CuCdAuSiTe4 (I-4) | HSE06+D3 | decomposition energy (negative if stable) 29 meV per atom
RhPtSb (Pnma) | r2SCAN+rVV10 | crystal density 13.73 g/cm³ | crystal binding energy relative to isolated atoms 5.23 eV/atom | total DOS at the Fermi energy 0.27 per eV per atom
PtO2 (Fd-3m) | r²SCAN | formation energy -0.6 eV/atom; vs lab value: PtO2 (phase not stated): formation enthalpy -133.3 kJ/mol
cubic aluminum antimonide, temperature: 600, bands: hse06, carriers: electrons, doping: 19 | r2SCAN's bands fitted to HSE06's (with spin-orbit coupling) | E_CBM − E_VBM of the bands used (HSE06+SOC) 1.56 eV
ScZr₂Nb₅Cu₄ (P4/mmm, no. 123), spin-orbit: if heavy | r²SCAN | ω_log (r2SCAN, with any SOC correction) 13.5 meV | r2SCAN London penetration depth λ_L in the clean limit, including any SOC correction 59 nm | clean-limit coherence length (r2SCAN, with any SOC correction) 30 nm | r2SCAN pairing gap variation over the Fermi surface, with spin-orbit correction if any 76 % | λ_ep⟨(ħω)²⟩ in r²SCAN, including any correction for spin–orbit coupling 263 meV²
Hf₃TaBe₄Ge₄ (P6̄m2, no. 187) | r²SCAN | crystal density 10.09 g/cm³ | crystal binding energy relative to isolated atoms 5.26 eV/atom | total DOS at the Fermi energy 0.219 per eV per atom
Ba₄InSb₃O₁₂ (P4/mmm, no. 123) | r²SCAN | electronic part of the relative permittivity at the r²SCAN level 5.52
Pb₄HfTiO₈ (P4̄b2, no. 117), wavelength: 589 | HSE06 with independent particles | α at 589 nm based on the HSE06 electronic structure 0 per μm | HSE06 high-frequency dielectric constant in the independent-particle approximation 4.75 | HSE06 Abbe number 16.7